Simulation summary

compound, symmetry, system, functional, remark, result, experiment
ZnSiO3, R-3c, -, PBEsol, -, lowest optical phonon frequency at Γ (imaginary shown as negative) 83.46 cm-1; average high-frequency dielectric constant 3.910; mean long-wavelength refractive index 1.977; birefringence (n_e − n_o) -0.033, ZnSiO3 (amorphous): refractive index 1.65 (at 589 nm)
hexagonal MoP, -, +2.4% uniaxial strain along [1-100], rVV10, -, lowest optical phonon frequency at Γ (imaginary shown as negative) 371.2 cm-1, -
lithium lutetium ruthenium oxide (LiLu2RuO6), P21/c, "-2.4% uniaxial strain along [010], other dimensions held", PBEsol, -, lowest optical phonon frequency at Γ (imaginary shown as negative) 57.23 cm-1, -
ruthenium copper bismuth oxide (RuCuBi2O6), R3, -, r2SCAN, not the ground state; doubtful, lowest optical phonon frequency at Γ (imaginary shown as negative) 84.64 cm-1, -